First-principles data

compound  space group  system  functional  remark  electron affinity [eV]
Pb₃Sn₂S₂Te₃ (010) surface  No. 8  t_film = 6.5 Å  DFT (LDA)  -  4.31
Sn₂HfSiO₆  No. 146  2D slab, 4-layer-thick film  r²SCAN+rVV10  doubtful  2.47
AgBO₂ (100) surface  No. 15  t_film = 8.7 Å  TASK  -  3.72
Pb₂SnS₂Se (112̄0) surface  No. 164  t_film = 8.4 Å  r²SCAN+rVV10  -  3.37
SiS₂  -  Ga substituting for Si (Ga(Si)) in a sheet, 4.17% Ga doping  HISS  -  7.07
ordered In₀.₂Al₀.₈P₀.₂Sb₀.₈ (100) surface  No. 82  t_film = 19.2 Å  r²SCAN+D3(BJ)  -  4.37
CaZnAs  C2/m  (010) surface, 6.3 Å film  hybrid DFT (HSE06)  -  3.08
MgLuAlO₄ (112̄0) surface  No. 160  t_film = 8.4 Å  optB88-vdW  -  2.08
MgHf₂O₅ (001) surface  No. 63  t_film = 10.4 Å  DFT (r2SCAN)  -  1.47
Cs₂MgCl₄ (100) surface  No. 139  t_film = 7.6 Å  DFT (PBEsol)  -  1.63
Mg2C  Fm-3m  (111) surface, 18.8 Å film  HSE12s  -  1.78
ordered Hg₀.₄Zn₀.₆Se₀.₈Te₀.₂ (010) surface  No. 160  t_film = 8.4 Å  r²SCAN+D4  -  4.31
In₃SbS₆ (010) surface  No. 11  t_film = 7.7 Å  DFT (LDA)  -  4.42
SrV₂O₆ (010) surface  No. 12  t_film = 5.4 Å  MS0  -  4.10
NaIBr2  P63/mmc  (11-20) surface, 11.5 Å film  DFT (PBEsol)  -  4.48
ordered HfS₀.₂Se₁.₈  No. 8  2D slab, 2-layer-thick film  HSE06+D3(BJ)  -  4.87